crystal; symmetry; case; method; calculated smallest direct gap [eV]
RbC2N3; -; (100) film, about 9 Å thick; PBE0@PBE; 6.399
CuPt-ordered Ga0.5Al0.5As; R3m; -; WC; 0.650